DFT results

When a Ga-for-Al substitution (next to 3 Ag and 9 Al) in AgAl [R-3m, #166] (1 in 16) is calculated with DFT-r2SCAN, the density of electronic states g(E) within roughly 0.4 eV on either side of the Fermi level is 0.257 states/eV per atom.

We ran r2SCAN+rVV10 on a neutral C interstitial in Y₆In₂CO [Fm-3m, #225] (30-atom cell) and found that its density of electronic states g(E) within roughly 0.4 eV on either side of the Fermi level is 0.385 states/eV per atom.

We ran DFT-PBEsol on MgCd₂HgTe₄ [I-4, #82] and found that its V/N is 34.1 Å3/atom.

We ran DFT-r2SCAN on a neutral Ru vacancy in Ti3MoRuCo [P4mm] (24-atom cell) and found that its avg. 1NN radial relaxation around the defect (+ outward, − inward) is -0.007 Å and its largest host-atom relaxation distance is 0.043 Å.